PBE0-D3(BJ) run on gas-phase reaction MoO2(Me-amd)2 + NH3 → MoO2(NH2)(Me-amd) + HMe-amd, Me-amd: N,N'-dimethylacetamidinato (remark: not checked against measurements) finished: molar enthalpy of reaction, Δ_rH_m, at 298 K = 36.9 kJ mol⁻¹, ΔS(298 K, 1 bar) for the reaction = 43 J/(mol K)
r²SCAN-D4//ωB97X-D3(BJ) run on reaction of WOCl4 with SiHCl3 to form WO(SiCl3)Cl3 and HCl in the gas phase (remark: not checked against measurements) finished: H(products) − H(reactants) at 298 K = 82.5 kJ mol⁻¹
PBE0-D3(BJ) run on gas-phase reaction GaCp + H2O → Ga(OH) + CpH (remark: not checked against measurements) finished: molar enthalpy of reaction, Δ_rH_m, at 298 K = 55.2 kJ mol⁻¹, ΔS(298 K, 1 bar) for the reaction = 29 J/(mol K)
ωB97M(2)//PBE0-D3(BJ) run on gas-phase reaction WO2Br → WO2 + Br (remark: not checked against measurements) finished: 298 K enthalpy of reaction = 406.5 kJ mol⁻¹
ωB97M-V//PBE0-D3(BJ) run on gas-phase reaction SiBr(CH3)3 → SiBr(CH3)2 + CH3 (remark: not checked against measurements) finished: 298 K enthalpy of reaction = 394.1 kJ mol⁻¹
CCSD(T)//ωB97X-D3(BJ) run on the gas-phase silylation CuI + SiH4 → Cu(SiH3) + HI (remark: not checked against measurements) finished: H(products) − H(reactants) at 298 K = 107.3 kJ mol⁻¹
PBE0-D3(BJ) run on gas-phase reaction Si(NEt2)4 + H2S → Si(NEt2)3(SH) + HNEt2 (remark: not checked against measurements) finished: molar enthalpy of reaction, Δ_rH_m, at 298 K = -15.1 kJ mol⁻¹, ΔS(298 K, 1 bar) for the reaction = 69 J/(mol K)
r²SCAN-D4//PBE0-D3(BJ) run on gas-phase reaction RhHCl2 → RhCl + HCl (remark: not checked against measurements; a ground state's spin is unsure; spin-orbit coupling is treated only roughly) finished: molar enthalpy of reaction, Δ_rH_m, at 298 K = 166.7 kJ mol⁻¹
r²SCAN-D4//ωB97X-D3(BJ) run on gas-phase reaction SiCl3(CH2CH2CH3) + cyclo[NHSiH2NHSiH2] → SiCl2(CH2CH2CH3)(cyclo[NSiH2NHSiH2]) + HCl, second reactant: a molecular model of a silazane ring of two Si; surface modeled: silicon nitride (remark: not checked against measurements; a structure keeps a stray imaginary mode) finished: H(products) − H(reactants) at 298 K = 1.9 kJ mol⁻¹
PBE0-D3(BJ) run on gas-phase reaction Zn(C2H5)Br → Zn(C2H5) + Br (remark: not checked against measurements) finished: 298 K enthalpy of reaction = 391.1 kJ mol⁻¹, reaction entropy change, ΔS_r, at 298 K and 1 bar = 133 J/(mol K)
r²SCAN-D4//PBE0-D3(BJ) run on gas-phase reaction Pt(MeCp)(CH3)3 → Pt(CH3)3 + MeCp (remark: not checked against measurements) finished: 298 K enthalpy of reaction = 275.9 kJ mol⁻¹
CCSD(T)//ωB97X-D3(BJ) run on reaction of AlH(CH3)2 with Si2H6 to form Al(SiH3)(CH3)2 and SiH4 in the gas phase (remark: not checked against measurements) finished: H(products) − H(reactants) at 298 K = -4.2 kJ mol⁻¹